Calculated properties

[RPBE//r2SCAN+rVV10] Ge(100) slab with I surface coverage of 6.3 atoms per square nanometre, built from the bare p(2×2) surface with buckled dimers, removal of one surface atom as GeI(g), surface unit cell of 1.28 nm² (remark: not checked against measurements; an upper bound): energy of removal at the most favourable site found, using surface ligands where any are needed = 2.43 eV
[r2SCAN+rVV10] Si(111)(2×2) + 1.3 F/nm², adsorbed on the bare adatom–rest-atom surface, removal of one surface atom as SiF2(g), surface unit cell of 1.53 nm² (remark: not checked against measurements; an upper bound): energy of removal at the most favourable site found, using surface ligands where any are needed = 3.71 eV
[RPBE//r2SCAN+rVV10] 4H-SiC(11-20), clean before adsorbing 3.7 O nm⁻², removal of one surface atom as SiO(g), surface unit cell of 1.07 nm² (remark: not checked against measurements; a lower structure may exist; a rebuilt layer, which a real surface needn't reach; an upper bound): energy of removal at the most favourable site found, using surface ligands where any are needed = 5.57 eV
[HSE06//r2SCAN+rVV10] pristine GaAs(110) after adsorption of 0.7 HCl/nm², removal of one surface atom as GaCl(g), surface unit cell of 1.35 nm² (remark: not checked against measurements; an upper bound): energy of removal at the most favourable site found, using surface ligands where any are needed = 2.41 eV
[RPBE//r2SCAN+rVV10] initially clean monoclinic WO3(001) with 0.9 O per nm² each replaced by 2 Cl, removal of one surface atom as WO2Cl2(g), surface unit cell of 1.08 nm² (remark: not checked against measurements; an upper bound): energy of removal at the most favourable site found, using surface ligands where any are needed = 0.92 eV
[RPBE//r2SCAN+rVV10] initially bare Au(111), after adsorbing 13.7 F per nm², removal of one surface atom as AuF3(g), 0.87 nm² cell (remark: not checked against measurements; a rebuilt layer, which a real surface needn't reach; an upper bound): energy of removal at the most favourable site found, using surface ligands where any are needed = 1.25 eV